DFT results

[DFT-r2SCAN] magnesium hafnate (MgHfO3) [P4mm] (remark: doubtful): formation energy = -3.17 eV/atom
[WC] GaBr2I [P6_3/mmc] (remark: doubtful: it includes the strain energy of another functional's geometry): formation energy = -0.41 eV/atom
[r2SCAN+D3(BJ)] C13H6S12 [P-1]: formation energy = 0.15 eV/atom
[r2SCAN+D4] Al5N3Sb2 [I4/mmm] (remark: doubtful: it includes the strain energy of another functional's geometry): formation energy = -0.45 eV/atom